Calculated properties

beta-Si3N4 by rSCAN (remark: doubtful: it includes the strain energy of another functional's geometry) → relative energy vs. the P31c polymorph -3.34 meV per atom
cubic Ge3N4 [I-43d, #220] by DFT-PBE → relative energy vs. the P31c polymorph 64.16 meV per atom